Li2PbSSe2 in Cmc2_1; DFT (r2SCAN) (remark: without LO-TO splitting); highest optical phonon frequency at Γ 341 1/cm
Ge2S3 in R-3; r2SCAN+rVV10; lowest optical phonon frequency at Γ (imaginary shown as negative) 89.26 1/cm